DFT results

Within optB88-vdW//r2SCAN+rVV10, bis(cyclopentadienyl)dihydridomolybdenum adsorbed on a full inhibitor layer of bis(dimethylamino)dimethylsilane (bound by SiMe2(NMe2)2 + H* → SiC4H12N* + C2H7N; 2.1 per nm²) on amorphous SiO2 with 4.1 OH per nm² (1.45 nm² cell) (remark: not checked against measurements; one patch of a glass that a learned potential made; the slab has a lower form) is found to have a molecular adsorption energy (negative if bound) of -1.09 eV.
Within CCSD(T)//PBE0-D3(BJ), the gas-phase reaction TaCl4(NHiPr) → TaCl4(NH2) + propene (remark: not checked against measurements) is found to have a reaction enthalpy at 298 K of 77.9 kJ/mol.